crystal & symmetry & system & method & result \\
\hline
monoclinic AlB2N3 & Cm & - & rev-vdW-DF2 & average volume per atom 9.2 A^3/atom \\
orthorhombic ordered Mg0.5Zn0.5LaSn & Immm & - & HSE & computed band gap 0.00 eV \\
21R-SiC & - & +2.25% shear strain between [1-100] and [11-20] & r²SCAN & ⟨dNN⟩ 1.877 Å; shortest Si–neighbor distance in the first coordination shell 1.876 Å; longest Si bond length in the first coordination shell 1.895 Å \\
orthorhombic ordered Sn0.5Ge2.5Pb & Pmm2 & - & MACE-MPA-0 (machine-learned potential) & average volume per atom 29.0 A^3/atom \\
MgLaNi2Ga2 & P-3m1 & +1.6% biaxial strain in the (0001) plane & vdW-DF-C09 & electronic DOS in a window of about ±0.2 eV centered on the Fermi energy 0.635 states/eV per atom; energy relative to the unstrained structure 5.805 meV/atom; ⟨σ∥⟩ (tension positive) 3.241 GPa \\
monoclinic CdGaSiN3 & Cc & - & r²SCAN & average volume per atom 11.7 A^3/atom \\
tetragonal Ni6Zn2N & P4/mmm & - & GGA-PBEsol & average volume per atom 10.5 A^3/atom \\
orthorhombic Cr2TaMoC4 & Pmm2 & Pmm2 order with 67% unlike pairs & RPA@r2SCAN & E − E(Pmm2 order, 44% unlike pairs) -21.13 meV/atom \\